| compound | case | functional | remark | Ir 4f7/2 binding energy (referenced to the Fermi level, calibrated to one measured line) [eV] | EB(Ir 4f7/2) − EB(substrate Ir 4f7/2) [eV] | initial-state Ir 4f7/2 chemical shift referenced to the substrate signal [eV] | final-state component of the Ir 4f7/2 CLS (referenced to the substrate line) [eV] |
|---|---|---|---|---|---|---|---|
| bare Ir(111) | surface Ir atom (bonded to 9 Ir, and to N of the adsorbate; 0.1 Å above the adsorbate-free surface's top heavy atom; one of 2 alike) beside intact adsorbed SiMe2(NMe2)2, coverage 0.98 per nm² | r2SCAN ΔSCF on r2SCAN+rVV10 geometries | its lab check passed, but had no case like this | 60.60 | -0.21 | -0.27 | 0.06 |